When a Cd atom occupying an In lattice site (6-fold site) in In3S4 (I41/amd) (substitution level 1/12) is calculated with SCAN+rVV10, the density of electronic states g(E) within roughly 0.4 eV on either side of the Fermi level is 0.272 states/eV per atom.
When a neutral La vacancy in Rh4MnLa2Ge3 (P-4m2) (supercell of 30 atoms) is calculated with HSE06 (remark: not the ground state), the density of electronic states g(E) within roughly 0.4 eV on either side of the Fermi level is 0.416 states/eV per atom, the near-EF spin polarization is -4.90 %, the total spin magnetic moment of the cell is 12.86 μB and the largest local spin magnetic moment μ_spin is 4.288 μB.
When Au2ScMg (P63/mmc) is calculated with r²SCAN+SOC, the density of electronic states g(E) within roughly 0.4 eV on either side of the Fermi level is 0.510 states/eV per atom.
When Ta4AlC3 (P63/mmc) is calculated with OFR2, the density of electronic states g(E) within roughly 0.4 eV on either side of the Fermi level is 0.312 states/eV per atom.